r²SCAN with HSE06 band edges predicts that a N-on-Bi substitution (N_Bi) in Zr2Pt2GaBi (I-42d) has a number of unpaired spins in charge state 0 of 0.00, a number of unpaired spins in charge state -1 of 1, a number of unpaired spins in charge state -2 of 0.00 and a number of unpaired spins in charge state -3 of 1.

r²SCAN+rVV10 with HSE06 band edges gives a S-on-Al antisite (S_Al) in ordered AgAlTe1.5S0.5 (C2) (remark: further charges may be stable) a number of unpaired spins in charge state 0 of 1, a number of unpaired spins in charge state -1 of 0.00, a number of unpaired spins in charge state -2 of 1 and a number of unpaired spins in charge state -3 of 0.00.

r²SCAN+rVV10 with HSE06 band edges predicts that Sb on Te's site in K2Te3 (Pnma) (site 4c at 0.38 0.25 0.19) (remark: further charges may be stable) has a number of unpaired spins in charge state 0 of 1 and a number of unpaired spins in charge state -1 of 0.00.

r²SCAN with HSE06 band edges gives a Mg-on-Al substitution (Mg_Al) in ZnAl2S4 (Fd-3m) (remark: further charges may be stable) a number of unpaired spins in charge state 0 of 1 and a number of unpaired spins in charge state -1 of 0.00.

r²SCAN+rVV10 with HSE06 band edges gives N on O's site in SnB2O3F2 (P31m) (remark: further charges may be stable) a number of unpaired spins in charge state 0 of 1 and a number of unpaired spins in charge state -1 of 0.00.

r²SCAN+rVV10 with HSE06 band edges predicts that a Se-on-Cd antisite (Se_Cd) in ordered Mg0.5Cd0.5Se (P3m1) (remark: further charges may be stable) has a number of unpaired spins in charge state +2 of 0.00, a number of unpaired spins in charge state +1 of 1, a number of unpaired spins in charge state 0 of 0.00 and a number of unpaired spins in charge state -2 of 0.00.

r²SCAN+rVV10 with HSE06 band edges predicts that Sb vacancy in HgGa4Sb4Te (R3m) (site 3a at 0 0 0.05) (remark: further charges may be stable) has a number of unpaired spins in charge state 0 of 1 and a number of unpaired spins in charge state -1 of 0.00.

r²SCAN with HSE06 band edges gives N on S's site in Mg6SeS5 (C2/m) (site 4g at 0 0.33 0) a number of unpaired spins in charge state +1 of 0.00, a number of unpaired spins in charge state 0 of 1 and a number of unpaired spins in charge state -1 of 0.00.

r²SCAN with HSE06 band edges gives a Ru-site vacancy (V_Ru) in RuPS (P21/c) (remark: further charges may be stable) a number of unpaired spins in charge state +1 of 1, a number of unpaired spins in charge state 0 of 2, a number of unpaired spins in charge state -1 of 1 and a number of unpaired spins in charge state -2 of 0.00.

r²SCAN with HSE06 band edges gives Mo on La's site in La6MoO12 (R-3) (remark: further charges may be stable) a number of unpaired spins in charge state +3 of 0.00, a number of unpaired spins in charge state +2 of 1 and a number of unpaired spins in charge state +1 of 2.

r²SCAN with HSE06 band edges predicts that a C-on-O substitution (C_O) in α-Bi2O3 (P21/c) (site 4e at 0.28 0.2 0.21) (remark: further charges may be stable) has a number of unpaired spins in charge state +4 of 0.00, a number of unpaired spins in charge state +3 of 1, a number of unpaired spins in charge state +2 of 0.00 and a number of unpaired spins in charge state -2 of 0.00.

r²SCAN with HSE06 band edges gives Al on Sn's site in Ag2MgSnS4 (P-42m) a number of unpaired spins in charge state 0 of 1 and a number of unpaired spins in charge state -1 of 0.00.

r²SCAN+rVV10 with HSE06 band edges predicts that a N-on-S substitution (N_S) in LiTlS (P4/nmm) has a number of unpaired spins in charge state +3 of 2, a number of unpaired spins in charge state +2 of 1, a number of unpaired spins in charge state +1 of 0.00, a number of unpaired spins in charge state 0 of 1 and a number of unpaired spins in charge state -1 of 0.00.

r²SCAN with HSE06 band edges predicts that a native O interstitial (O_i) in ordered In1.5Ga0.5O3 (Ia-3) has a number of unpaired spins in charge state +1 of 1, a number of unpaired spins in charge state 0 of 0.00 and a number of unpaired spins in charge state -2 of 0.00.

r²SCAN with HSE06 band edges predicts that the Pt interstitial (Pt_i) in t-ZrO2 (remark: further charges may be stable) has a number of unpaired spins in charge state +5 of 1, a number of unpaired spins in charge state +4 of 0.00, a number of unpaired spins in charge state +2 of 0.00 and a number of unpaired spins in charge state 0 of 0.00.

r²SCAN with HSE06 band edges predicts that a Mg-on-Y substitution (Mg_Y) in Y2Hf2O5Se2 (I4/mmm) (remark: further charges may be stable) has a number of unpaired spins in charge state 0 of 1 and a number of unpaired spins in charge state -1 of 0.00.

r²SCAN with HSE06 band edges predicts that the H interstitial (H_i) in Na8Ga2O7 (P21/c) has a number of unpaired spins in charge state +1 of 0.00, a number of unpaired spins in charge state 0 of 1 and a number of unpaired spins in charge state -1 of 0.00.

r²SCAN with HSE06 band edges gives a Ca-on-Cs substitution (Ca_Cs) in Cs(NH3)NH2 (Pnma) a number of unpaired spins in charge state +1 of 0.00 and a number of unpaired spins in charge state 0 of 1.

r²SCAN+rVV10 with HSE06 band edges gives a S-on-Cd antisite (S_Cd) in ordered CdTe0.2S0.8 (I-4m2) (site 4e at 0 0 0.19) a number of unpaired spins in charge state +1 of 1, a number of unpaired spins in charge state 0 of 0.00 and a number of unpaired spins in charge state -2 of 0.00.

r²SCAN with HSE06 band edges gives a Ti-on-Ca antisite (Ti_Ca) in perovskite CaTiO3 (Pnma) (remark: further charges may be stable; By its imaginary polar vibration the perfect crystal would distort at 0 K, and these numbers are for the undistorted form) a number of unpaired spins in charge state +2 of 0.00 and a number of unpaired spins in charge state +1 of 1.

r²SCAN with HSE06 band edges gives an O-on-As substitution (O_As) in ordered BeGe0.5Si0.5As2 (I-4) a number of unpaired spins in charge state +1 of 0.00, a number of unpaired spins in charge state 0 of 1 and a number of unpaired spins in charge state -1 of 0.00.

r²SCAN+rVV10 with HSE06 band edges gives a Cl-on-S substitution (Cl_S) in Se2S (C2) a number of unpaired spins in charge state +1 of 0.00, a number of unpaired spins in charge state 0 of 1 and a number of unpaired spins in charge state -1 of 0.00.

r²SCAN with HSE06 band edges gives S on Cl's site in La(CN2)Cl (P21/m) a number of unpaired spins in charge state +1 of 0.00, a number of unpaired spins in charge state 0 of 1 and a number of unpaired spins in charge state -1 of 0.00.

r²SCAN with HSE06 band edges gives a native Bi interstitial (Bi_i) in Bi3Al5O12 (Ia-3d) a number of unpaired spins in charge state +4 of 1, a number of unpaired spins in charge state +3 of 0.00, a number of unpaired spins in charge state +1 of 0.00, a number of unpaired spins in charge state -1 of 0.00 and a number of unpaired spins in charge state -3 of 0.00.